HfO2 (Pca21), N on O's site next to a vacancy of O, charge 0, spin 1/2, on the O site with 3 Hf at a mean 2.10 Å and the O site with 4 Hf at a mean 2.18 Å, about C1 symmetry, nucleus: Hf with 6 O at 2.10 to 2.21 Å, with the most spin
functional: r2SCAN on HSE06 geometries
remark: hardly checked against measurements for such a metal; the electron may be partly the host's own; the orbital term is left out, and may be large; the isotropic part lacks core polarization
isotropic hyperfine coupling constant of ¹⁷⁷Hf: 243 MHz
axial part (A∥ − A_iso)/2 of the ¹⁷⁷Hf hyperfine tensor: 14.4 MHz